Simulation summary

Q: What does HSE06 give for a vanadium-on-As substitution in monoclinic As2Te3 (on the 4i site with 6 Te neighbours at a mean 2.87 Å)?
A: The d_NN(V–Te) at q = 0 is 2.75 Å, the off-centre displacement of the V atom at charge 0 is 0.13 Å, the d_NN(V–Te) at q = -1 is 2.78 Å and the off-centre displacement of the V atom at charge -1 is 0.13 Å.